Simulation summary

DFT (r2SCAN) gives triclinic Ba4ZrN4 in P-1, No. 2 (at 300 K) a lattice thermal conductivity of 1.0 W/(m K), an isotopically pure lattice thermal conductivity of 1.0 W/(m K), a lattice thermal conductivity in 100 nm grains of 0.95 W/(m K), a lattice thermal diffusivity of 0.64 mm²/s, an isochoric heat capacity of 1.63 MJ/(m³ K) and a heat capacity weighted anharmonic linewidth percent of frequency of 6.7.
r2SCAN+U gives Fe(SeO3)F in P21/c (at 300 K) a lattice thermal conductivity of 4.6 W/(m K), an isotopically pure lattice thermal conductivity of 4.6 W/(m K), a lattice thermal conductivity in 100 nm grains of 3.1 W/(m K), a lattice thermal diffusivity of 1.9 mm²/s, an isochoric heat capacity of 2.47 MJ/(m³ K) and a heat capacity weighted anharmonic linewidth percent of frequency of 2.0.
DFT (r2SCAN) predicts that hexagonal Gd3CdAlS7 in P63, No. 173 (at 300 K) has a lattice thermal conductivity of 1.4 W/(m K), an isotopically pure lattice thermal conductivity of 1.5 W/(m K), a lattice thermal conductivity in 100 nm grains of 1.1 W/(m K), a lattice thermal diffusivity of 0.83 mm²/s, an isochoric heat capacity of 1.74 MJ/(m³ K) and a heat capacity weighted anharmonic linewidth percent of frequency of 2.7.
DFT (r2SCAN) predicts that Be4Te3Se in P-4m2 (at 600 K) has a lattice thermal conductivity (a) of 20 W/(m K), a lattice thermal conductivity (b) of 20 W/(m K) and a lattice thermal conductivity (c) of 14 W/(m K).
r2SCAN+rVV10 predicts that orthorhombic Ca2SnS4 in Cmmm, No. 65 (at 600 K) has a lattice thermal conductivity of 3.1 W/(m K), an isotopically pure lattice thermal conductivity of 3.1 W/(m K), a lattice thermal conductivity in 100 nm grains of 2.4 W/(m K), a lattice thermal diffusivity of 1.9 mm²/s, an isochoric heat capacity of 1.63 MJ/(m³ K) and a heat capacity weighted anharmonic linewidth percent of frequency of 3.5.
DFT (r2SCAN) gives YBiO3 in Pnma (at 300 K) a lattice thermal conductivity of 4.7 W/(m K), an isotopically pure lattice thermal conductivity of 4.8 W/(m K), a lattice thermal conductivity in 100 nm grains of 3.2 W/(m K), a lattice thermal diffusivity of 2.0 mm²/s, an isochoric heat capacity of 2.34 MJ/(m³ K) and a heat capacity weighted anharmonic linewidth percent of frequency of 2.2.
DFT (r2SCAN) predicts that double perovskite Sr2SmSbO6 (at 600 K) has a lattice thermal conductivity of 1.7 W/(m K), an isotopically pure lattice thermal conductivity of 1.7 W/(m K), a lattice thermal conductivity in 100 nm grains of 1.5 W/(m K), a lattice thermal diffusivity of 0.63 mm²/s, an isochoric heat capacity of 2.69 MJ/(m³ K) and a heat capacity weighted anharmonic linewidth percent of frequency of 6.4.
r2SCAN+rVV10 gives monoclinic GeS in P21/m, No. 11 (at 300 K) a lattice thermal conductivity of 4.4 W/(m K), an isotopically pure lattice thermal conductivity of 4.4 W/(m K), a lattice thermal conductivity in 100 nm grains of 3.2 W/(m K), a lattice thermal diffusivity of 2.5 mm²/s, an isochoric heat capacity of 1.78 MJ/(m³ K) and a heat capacity weighted anharmonic linewidth percent of frequency of 3.0. As measured, GeS (Pnma) has a thermal conductivity of 2 W/(m K) (single crystal, 298 K, approximate).